pyrite-type MgSe2 | PBEsol | calculated minimum direct band gap 1.756 eV
ordered Hf0.5Ti0.5PdW (No. 44), +0.75% uniaxial strain along [010] | mBEEF | electronic density of states near the Fermi level (within about 0.2 eV) 0.972 states/eV per atom | energy relative to the unstrained structure 0.922 meV/atom | uniaxial normal stress (compression negative) 2.010 GPa